Formula, Symmetry, Case, Theory, Remark, Result
Ru2P2SeS, P-1, P-1 order with 36% unlike pairs, LDA, doubtful: it includes the strain energy of another functional's geometry, enthalpy of formation -0.67 eV per atom
Pt3SeS3Te2, P3m1, -, SCAN, doubtful: it includes the strain energy of another functional's geometry, enthalpy of formation -0.45 eV per atom
CoAg2GeSe4, Pmn21, magnetic ordering: 90° spiral, PBEsol, -, N(E) within ~0.4 eV of E_F 0.472 states/eV per atom; max. atomic spin moment m_s 1.839 μB; relative energy vs. the run started with all spins parallel -22.67 meV per Co atom
RuWV6, P4/mmm, -, PBEsol, -, enthalpy of formation -0.18 eV per atom
Pt4Ni5, I4/mmm, -, BEEF-vdW, -, N(E) within ~0.2 eV of E_F 1.547 states/eV per atom; near-E_F spin polarization -56.86 %; max. atomic spin moment m_s 0.752 μB
Ta2Hf2C3, C2/m, -, MACE-MPA-0 (machine-learned potential), -, enthalpy of formation -0.83 eV per atom
Mn3As, P6322, -, WC, not the ground state, N(E) within ~0.2 eV of E_F 0.781 states/eV per atom; near-E_F spin polarization 29.22 %; max. atomic spin moment m_s 2.058 μB
InMo3O9, P6mm, "+3.6% uniaxial deformation along [0001], cell otherwise fixed", vdW-DF-cx, -, computed energy gap 0.00 eV
CoTi, Pm-3m, -2.4% uniaxial strain parallel to [111], r2SCAN, doubtful, total magnetic moment per atom 0.45 Bohr magnetons per atom
Al2TeO6, P-31m, +3% biaxial strain in the (11-20) plane, r2SCAN, -, conduction-band effective mass 0.31 m0
CdGe2, R-3m, -, r2SCAN, -, lowest q = 0 optical phonon frequency ν_opt (minus sign if imaginary) 45.39 cm-1
ordered In0.75Ga0.25Se, P3m1, -2.4% uniaxial strain parallel to [11-20], PBE0@PBE, -, computed energy gap 1.87 eV